Computed values

crystal; space group; case; functional; remark; result
hafnium diselenide; -; two-dimensional structure; GGA-PBE; -; "mean nearest-neighbour (NN) spacing 2.685 Å; z_max − z_min of the atomic positions 3.146 Å; cell parameter a 3.768 Å; ⟨d⟩ from the Se site to its 3 NNs 2.685 Å"
Sr₂NiTeO₆; No. 87; uniaxially strained by +1% along [001], zero transverse strain; r²SCAN; not the ground state; "mean nearest-neighbour (NN) spacing 2.075 Å; min. Sr–1NN distance 2.599 Å; first-shell Sr bond distance (max.) 2.776 Å"
Sc2PbTiO6; Pmn21; on the lattice of Sc2PbZrO6; GGA-PBE; -; "mean nearest-neighbour (NN) spacing 2.048 Å; ⟨d⟩ from the Ti site to its 6 NNs 2.067 Å"
TiH2; Fm-3m; on the lattice of ZrH2; GGA-PBE; -; "mean nearest-neighbour (NN) spacing 2.082 Å; ⟨d⟩ from the Ti site to its 8 NNs 2.082 Å"
AlCNi₃; No. 221; fixed MgCNi₃ cell; GGA-PBE; -; "mean nearest-neighbour (NN) spacing 2.068 Å; ⟨d⟩ from the Al site to its 12 NNs 2.701 Å"
AuCu2; Fd-3m; on the lattice of MgCu2; GGA-PBEsol; -; "mean nearest-neighbour (NN) spacing 2.595 Å; ⟨d⟩ from the Au site to its 16 NNs 2.910 Å"
NbZrN2; P3m1; +1.5% shear strain between [0001] and [1-100]; GGA-PBEsol; -; "mean nearest-neighbour (NN) spacing 2.034 Å; min. N–1NN distance 1.987 Å; first-shell N bond distance (max.) 2.133 Å"
ScGaZnO₄; No. 160; fixed InGaZnO₄ cell; GGA-PBE; -; "mean nearest-neighbour (NN) spacing 2.017 Å; ⟨d⟩ from the Sc site to its 6 NNs 2.189 Å"
Mg4GeSiO8; P3m1; +1.6% uniaxial strain along [0001], other dimensions held; GGA-PBEsol; -; "mean nearest-neighbour (NN) spacing 1.817 Å; min. Ge–1NN distance 1.740 Å; first-shell Ge bond distance (max.) 1.793 Å"
NiHfO3; R3c; on the lattice of NiTiO3; r²SCAN; -; "mean nearest-neighbour (NN) spacing 1.956 Å; ⟨d⟩ from the Hf site to its 6 NNs 2.043 Å"
MnFe₂CoNi₈; No. 25; +1.6% (010) biaxial strain, out-of-plane dimension fixed; GGA-PBE; -; "mean nearest-neighbour (NN) spacing 2.514 Å; min. Co–1NN distance 2.488 Å; first-shell Co bond distance (max.) 2.583 Å"
Cd4Sn3Pb; I-42m; on the lattice of In4Sn3Pb; GGA-PBEsol; -; "mean nearest-neighbour (NN) spacing 2.994 Å; ⟨d⟩ from the Cd site to its 6 NNs 3.106 Å"